DD-PBE0 on HSE06 geometries predicts that a Cr_In center in cubic indium oxide (charge +2, spin 1/2, on the In site with 6 O at a mean 2.19 Å, about C2 symmetry, nucleus: Cr with 6 O at 1.73 to 2.24 Å, part of the defect and with the most spin) (remark: transition-metal guests' couplings missed their lab check; the orbital term is left out, and may be large) has an isotropic ⁵³Cr hyperfine coupling a of 28.9 MHz and an axial ⁵³Cr hyperfine coupling b (A∥ = a + 2b) of 26.1 MHz. DD-PBE0 on HSE06 geometries predicts that a Cr_Si center in zinc-blende Si₀.₅Ge₀.₅ (F4̄3m, no. 216) (an ordered alloy, charge -1, spin 3/2, about C3v symmetry, nucleus: Cr with 4 Ge at 2.45 to 2.46 Å, part of the defect and with the most spin) (remark: transition-metal guests' couplings missed their lab check; may be spin-contaminated; the orbital term is left out, and may be large) has an isotropic ⁵³Cr hyperfine coupling a of 8.84 MHz and an axial ⁵³Cr hyperfine coupling b (A∥ = a + 2b) of -3.36 MHz. r²SCAN on HSE06 geometries gives the Au_Si–Crᵢ center in c-silicon (charge -1, spin 2, about Cs symmetry, nucleus: Cr with 9 Si at 2.48 to 2.80 Å and 1 Au at 2.59 Å, part of the defect and with the most spin) (remark: transition-metal guests' couplings missed their lab check; sensitive to the k-mesh; rough, as it's sensitive to the k-mesh; the orbital term is left out, and may be large; in a test radical the isotropic part was over 25% off the all-electron value) an isotropic ⁵³Cr hyperfine coupling a of -3.58 MHz and an axial ⁵³Cr hyperfine coupling b (A∥ = a + 2b) of -0.94 MHz.